First-principles data

ordered BiSbAs0.5P1.5 [Cm] by MS-PBEl (remark: doubtful: it includes the strain energy of another functional's geometry) => formation energy 0.12 eV per atom
YRhZn [P-62m] by DFT-LDA (remark: doubtful: it includes the strain energy of another functional's geometry) => formation energy -0.67 eV per atom
vacancy-ordered double perovskite rubidium hexabromotitanate(IV) by r2SCAN meta-GGA => formation energy -1.84 eV per atom; vs experiment: formation enthalpy -1517 kJ/mol
ordered In0.6Ga0.4Te [I4/mmm] by r2SCAN meta-GGA => formation energy -0.31 eV per atom
Li5CuO4 [P-1] by r2SCAN-L (remark: doubtful: it includes the strain energy of another functional's geometry) => formation energy -1.67 eV per atom
Pd3NiSe8 [C2/m] by HSE06+D3(BJ) (remark: doubtful: it includes the strain energy of another functional's geometry) => formation energy -0.33 eV per atom
ordered Ta0.5Nb1.5Ga [Amm2] by r2SCAN meta-GGA => formation energy -0.22 eV per atom
ordered Ga0.5Al0.5As0.125Sb0.875 [Cm] by r2SCAN meta-GGA => formation energy -0.27 eV per atom
YNbSe4 [I41/a] by DFT-LDA => formation energy -0.97 eV per atom
MgZnCd2O4 [Pmmm] by GGA-PBEsol => formation energy -1.47 eV per atom
ordered PbSe0.75Te0.25 [Imm2] by r2SCAN meta-GGA => formation energy -0.62 eV per atom
PbSn3Te2Se2 [Cmmm] by r2SCAN meta-GGA => formation energy -0.36 eV per atom
Pb6S2Se3Te [C2/m] by SOGGA (remark: doubtful: it includes the strain energy of another functional's geometry) => formation energy -0.46 eV per atom
MgCuP [P4/nmm] by WC => formation energy -0.46 eV per atom
Hf2CSe [R3m] by r2SCAN meta-GGA => formation energy -1.32 eV per atom
tetragonal Rh2CoSb by DFT-LDA (remark: doubtful: it includes the strain energy of another functional's geometry) => formation energy -0.07 eV per atom
Y2PdPtAs2 [Pmc21] by GGA-PBEsol => formation energy -1.22 eV per atom
CrTaC2 [P4/mmm] by r2SCAN meta-GGA (remark: doubtful: it includes the strain energy of another functional's geometry) => formation energy -0.34 eV per atom
Ti2CoIr3 [R-3m] by MACE-MPA-0 (machine-learned potential) => formation energy -0.46 eV per atom
Ni7Al3 [C2/m] by optPBE-vdW (remark: doubtful: it includes the strain energy of another functional's geometry) => formation energy -0.47 eV per atom
HfZrTi2S8 [P-1] by PET-MAD-S 1.6 (machine-learned potential) (remark: doubtful: it includes the strain energy of another functional's geometry) => formation energy -1.67 eV per atom
Ba4MgCd3 [Im-3m] by PET-OMat-S (machine-learned potential) => formation energy -0.26 eV per atom
CdHg4Se3Te2 [Imm2] by GGA-PBEsol => formation energy -0.23 eV per atom
YSiTe3 [P-31m], 2D form, 1 layer by r2SCAN+D3(BJ) => formation energy -0.84 eV per atom
In3Ga2AlAs6 [C2] by DFT-LDA (remark: doubtful: it includes the strain energy of another functional's geometry) => formation energy -0.27 eV per atom
Rb2PdH4 [P42/mnm] by PET-OMAD-S (machine-learned potential) => formation energy -0.30 eV per atom
Li2UBr6 [C2/m] by PET-OMat-S (machine-learned potential) => formation energy -1.57 eV per atom
ruthenium monoboride [I41md] by PET-MAD-S 1.6 (machine-learned potential) => formation energy -0.34 eV per atom
Zr2HfSiO8 [I-4] by r2SCAN meta-GGA => formation energy -3.62 eV per atom
MgPbSnSe3 [P3m1] by revTPSS (remark: doubtful: it includes the strain energy of another functional's geometry) => formation energy -0.77 eV per atom
NiPtLi12 [P2/m] by MS-PBEl (remark: doubtful: it includes the strain energy of another functional's geometry) => formation energy -0.05 eV per atom
wolframite-type gallium niobate by WC (remark: doubtful: it includes the strain energy of another functional's geometry) => formation energy -2.41 eV per atom